formula & system & method & remark & total electron-impact ionization cross section at 100 eV [Å²] & total electron-impact ionization cross section at 200 eV [Å²] & total electron-impact ionization cross section at 500 eV [Å²] & total electron-impact ionization cross section at 1000 eV [Å²] \\
\hline
gaseous BiOCl & name: chlorooxobismuth & binary-encounter-Bethe (BEB) theory on G0W0 levels//ωB97X-D3(BJ) & not checked against measurements & 9.44 & 7.33 & 4.22 & 2.54 \\
gaseous SiH3(CH2tBu) & name: (neopentyl)silane & binary-encounter-Bethe (BEB) theory on G0W0 levels//ωB97X-D3(BJ) & not checked against measurements & 18.3 & 14.2 & 8.14 & 4.89 \\